{"compound": "AlCdSbTe", "space_group": "R3m, #160", "method": "r²SCANh", "calculated band gap Eg [eV]": 1.93}
{"compound": "Hf₈RuTe₆", "space_group": "Pmmn, #59", "method": "HSE06", "calculated band gap Eg [eV]": 0.00}
{"compound": "H₇Na₃Ru", "space_group": "P4₂/mnm, #136", "method": "HSE06", "calculated band gap Eg [eV]": 4.00}
{"compound": "zincblende gallium antimonide", "method": "HSE06", "calculated band gap Eg [eV]": 0.88, "observed": "band gap 0.7 eV (cubic, 300 K)"}
{"compound": "alpha-praseodymium metaborate", "method": "HSE06", "remark": "4f levels left out", "calculated band gap Eg [eV]": 7.40}
{"compound": "zircon-type yttrium arsenate", "method": "HSE06", "calculated band gap Eg [eV]": 6.19}
{"compound": "GeRb₂Se₃", "space_group": "C2/m, #12", "method": "HSE06", "calculated band gap Eg [eV]": 2.53}
{"compound": "Mg2Pd", "space_group": "Fd-3m", "method": "r²SCAN+rVV10", "calculated band gap Eg [eV]": 0.00}
{"compound": "CeZr6O14", "space_group": "Pmm2", "method": "r²SCANh", "calculated band gap Eg [eV]": 3.54}
{"compound": "C₃N₆Tb₂", "space_group": "C2/m, #12", "method": "HSE06", "remark": "4f levels left out", "calculated band gap Eg [eV]": 3.54}
{"compound": "BeCu₂S₄Si", "space_group": "I4̄2m, #121", "method": "an optimally tuned hybrid with spin-orbit coupling", "calculated band gap Eg [eV]": 2.96}
{"compound": "CuInMg₂Se₄", "space_group": "Cm, #8", "method": "DD-r²SCANH with spin-orbit coupling", "calculated band gap Eg [eV]": 1.10}